Q: What does r²SCAN give for the (100) surface of UIrSi3 [I4mm] (4.1 Å film)?
A: The electronic DOS in a window of about ±0.2 eV centered on the Fermi energy is 0.552 states/eV per atom, the spin polarization around the Fermi energy is 21.05 % and the largest on-site spin moment is 2.394 Bohr magnetons.